First-principles data

According to r²SCAN+rVV10//rev-vdW-DF2, adsorbed BH2F on W(110) (remark: the same calculation in rev-vdW-DF2 missed its lab check on binding energies) has an adsorption Gibbs free energy ΔG_ads(T, p) at T = 200 °C and p = 10 Pa, harmonic approximation of -1.32 eV, an adsorption Gibbs free energy ΔG_ads(T, p) at T = 300 °C and p = 10 Pa, harmonic approximation of -1.06 eV and an adsorption Gibbs free energy ΔG_ads(T, p) at T = 400 °C and p = 10 Pa, harmonic approximation of -0.81 eV. At the ωB97X-D3(BJ) level, gaseous AlMeBr⁻ (singlet, anion of: bromo(methyl)aluminium) shows an Al–C separation of 2.033 Å, an Al–Br separation of 2.492 Å and a bromine–aluminum–carbon angle of 94 degrees. According to ωB97M-V//ωB97X-D3(BJ), the reaction Sn(SiH3)3(g) + e⁻ → Sn(SiH3)2(g) + SiH3⁻(g) (remark: not checked against measurements) has a minimum energy thermochemically required for the reaction at 0 K of 0.54 eV. According to r²SCAN-D4/SMD//B3LYP-D4 with 12 explicit outer waters, the reaction of [Co(NH3)(H2O)5]³⁺ with NH3 in water to yield [Co(NH3)2(H2O)4]³⁺ and H2O (remark: the same calculation in ωB97M-V/SMD missed its lab check; the method's mean absolute error on like measurements is 1.9 log units) has a log K for binding at 25 °C of 8.1. At the r2SCAN level, fluorine impurity at the CSL Σ3 (112)[1-10] symmetric tilt boundary in face-centred cubic aluminum (substituting for Al 0.9 Å from the boundary plane, one solute atom per 0.78 nm²) (remark: this method missed its lab check; the solute relaxes over 1 Å off that site) shows a segregation energy ΔE_seg from a bulk Al substitutional site (negative if bound) of -0.53 eV. According to LAK on r²SCAN geometries, an O atom (neighbours Ga at 1.84 Å (which has 3 O), Zn at 1.97 Å (4 O), In at 2.07 Å (5 O); 2.83 Å from the defect) at an O vacancy (charge +1; the missing O was bonded to 1 In, 1 Ga and 1 Zn; nearest metals Ga at 1.6 Å, Zn at 2.4 Å, In at 3.3 Å, Zn at 3.3 Å and Zn at 3.4 Å) in InGaZnO4 (amorphous, low density, 5.24 g/cm³) (remark: a learned potential made the glass; this form is never the stable one in HSE06) has a s-orbital spin population in the atom's PAW sphere of 0.006 electrons and a l = 1 projected spin population in the atom's PAW augmentation sphere of 0.065 electrons. At the r²SCAN+rVV10 with PBEsol's Born charges and ε∞ level, the perovskite polymorph of SrTiO3 ((110) film at 0% biaxial strain, space group R3c, pseudocubic axes a ≤ b, single domain at 0 K and fixed strain) (remark: this method missed its lab check; functionals disagree on how polar it is; seems to include a switch that may be irreversible; the cell is polar, so this may be a frozen ferroelectric's response; its symmetry isn't settled; omits the quantum motion that keeps real SrTiO3 non-polar) shows an out-of-plane dielectric constant between fields of ±1 MV/cm of 280, a change in out-of-plane polarization from 0 to 1 MV/cm, for the stiffer sign of the field of 12.97 μC/cm2 and a stored energy density U (E = 1 MV/cm, out of plane, stiffer polarity) of 4.90 J/cm³. According to r²SCAN+rVV10, a cubic MgO (210) slab model (rock salt, Fm-3m, 16 cation layers, no substrate) (bare) (remark: not checked against measurements) has a mean cation q_Bader (cation layer 1 from the surface, two-face average) of 1.66 e, a mean cation q_Bader (cation layer 2 from the surface, two-face average) of 1.66 e, a mean cation q_Bader (cation layer 3 from the surface, two-face average) of 1.67 e, a mean cation q_Bader (cation layer 4 from the surface, two-face average) of 1.67 e, a mean cation q_Bader (cation layer 5 from the surface, two-face average) of 1.67 e and a mean cation q_Bader (cation layer 6 from the surface, two-face average) of 1.67 e. At the r²SCAN+rVV10 level, Ti_4/O-TiN(111) (full O layer on the next N sites) (unreacted with the surface) (remark: this method missed its lab check; rests on an intact structure that is metastable against reacting with the surface; its magnetic state differs between methods; an idealized termination) shows an energy of the heaped or upright form less the flat-lying form of 0.89 eV. According to CCSD(T)//ωB97X-D3(BJ), gaseous TeMe(vinyl) (name: methyl(vinyl)tellurium) (remark: not checked against measurements) has a vertical ionization energy of 7.82 eV and an adiabatic IE of 7.77 eV. According to LAK + Boltzmann transport with a constant mean free path, LaOs4B4 (P42/n, No. 86) (r2SCAN structure) (remark: the same calculation in r2SCAN missed its lab check) has an ordinary R_H at 295 K (H ∥ a, low-field limit, negative if electron-like) of 4.39 ×10⁻¹⁰ m³/C, a normal Hall coefficient at 295 K in a weak magnetic field parallel to c (negative for n-type conduction) of 3.06 ×10⁻¹⁰ m³/C and a low-field ordinary Hall constant at 295 K, averaged over field directions (positive if hole-like) of 3.95 ×10⁻¹⁰ m³/C. According to r²SCAN+rVV10 with PBEsol's Born charges and ε∞, rutile TiO2 codoped with 1 Al_Ti and 1 Ta_Ti per 8 f.u. (lowest arrangement found, (101) film clamped to the lattice of RuO2, space group P1, the ideal rutile cell's axes, single domain at 0 K and fixed strain) (remark: this method missed its lab check; for one orientation of the dopants; undoped rutile TiO2 comes out much too soft) has a Tr(ε_static)/3 of 101, an out-of-plane static dielectric constant of 105, a total (electronic + ionic) dielectric constant along a of 121, a static relative permittivity along the b axis of 97.2 and a total (ionic + electronic) dielectric constant in the c direction of 85.0. According to ωB97M-V//r²SCAN+rVV10, the reaction Hf(acac)2* + F* + Sn(acac)2(g) → Hf(acac)3* + SnF(acac)(g) at a top Hf atom (originally bonded to 5 F and 1 O) on F-covered amorphous HfO2 (6.7 F atoms/nm²) (1.19 nm² cell) (remark: not checked against measurements; a state may be metastable; crowded by its periodic images; one patch of a glass that a learned potential made; the surface is metastable, as it has a lower form) has a ΔE_uptake of the ligand of -0.46 eV. At the r²SCAN+rVV10 on rescaled r²SCAN geometries level, interstitial P in TiAl (P4/mmm) (under 1 bar of P2, if no compound forms) (remark: not checked against measurements; run without spin, though r2SCAN would give the crystal moments) shows a log₁₀ c_eq (dissolved P atoms per host atom, T = 100 °C) of -3.4, a log₁₀ c_eq (dissolved P atoms per host atom, T = 400 °C) of -4.3 and a log₁₀ c_eq (dissolved P atoms per host atom, T = 800 °C) of -4.6. According to ωB97M-V/SMD//B3LYP-D4, the aqueous cleavage of the Si-N bond of SiCl(OH)2-NHSiH3 (a cluster model of nitride with leftover Cl) by acid hydrolysis with H3O⁺ (3 further explicit waters, etchant at 1 mol/L, associative path) (remark: this method missed its lab check; ωB97M-V's Si-N barriers are far below those from measured etch rates) has an effective activation Gibbs energy at 25 °C (maximum rise above the lowest preceding minimum, reactants included) of 54.2 kJ mol⁻¹, a log₁₀(k_TST/s⁻¹) per bond (25 °C, [etchant] = 1 M) of 3.3 and a log10 of the bimolecular Eyring rate constant per bond (L mol⁻¹ s⁻¹, 25 °C, dilute limit) of 3.3. At the harmonic transition-state theory on optB88-vdW//rev-vdW-DF2 level, the conversion of surface-bound MoO2Br2 and Si(CH3)3 into surface-bound MoO2Br and SiBr(CH3)3 on Mo(110) (remark: the same calculation in rev-vdW-DF2 missed its lab check on barriers; the saddle is only one stage's, and another may be higher; DFT didn't follow the whole path) shows a common logarithm of the rate constant of the forward reaction in s⁻¹ per site, at 200 °C and unit coverages of -8.6, a common logarithm of the rate constant of the forward reaction in s⁻¹ per site, at 300 °C and unit coverages of -4.6, a common logarithm of the rate constant of the forward reaction in s⁻¹ per site, at 400 °C and unit coverages of -1.8 and a log10 of the site-normalized backward rate constant in s⁻¹ at unit coverages, 300 °C of 6.0.